DFT results

1. monoclinic HfO₂ (space group P2₁/c), O self-interstitial (Oᵢ), total spin moment of 0 μB in the 0 charge state and 1 μB in the -1 charge state: DFT-HSE06 (remark: a lower electronic state was found; one charge is never the lowest (negative U); one vibration describes it poorly; from an extrapolated curve; such values missed their lab check) Huang–Rhys S of the final charge state -1 after a vertical transition at the geometry of charge state 0 140
2. α-quartz SiO₂ (space group P3₂21), complex formed by an As dopant on a Si site and interstitial H (As_Si–Hᵢ), total spin moment of 0 μB in the +2 charge state and 1 μB in the +1 charge state: DD-r2SCAN (remark: it has rearranged away from the named sites; one charge is never the lowest (negative U); the pair isn't bound at some charges; one vibration describes it poorly; such values missed their lab check) Huang–Rhys S of the final charge state +2 after a vertical transition at the geometry of charge state +1 42, effective phonon energy ħΩ in charge state +2, along the +2/+1 configuration coordinate 90 meV, Huang–Rhys S of the final charge state +1 after a vertical transition at the geometry of charge state +2 35, effective phonon energy ħΩ in charge state +1, along the +2/+1 configuration coordinate 101 meV, luminescence band width at 0 K for capture of an electron by the defect with charge +2 0.53 eV, 0 K emission peak width (FWHM) for capture of a VBM hole by the +1 charge state 0.56 eV